First-principles data

thermal ALD of Ru on Ru(0001) from Ru(dmpd)2, then O2, then NH3, doses: 10 Pa for 2 s then 100 Pa for 10 s then 100 Pa for 10 s, with 5 s purges, dmpd: 2,4-dimethylpentadienyl
functional: a mean-field microkinetic model on RPBE//rev-vdW-DF2 (worse than guessing on published processes)
remark: this model missed its lab check; the model has no sink for the precursor's carbon, so any that stays limits growth; etching; that may be false, as this functional puts deposition too far uphill; etching may be this functional's error
net per-cycle Ru growth at 400 °C: -1.2 atoms/nm²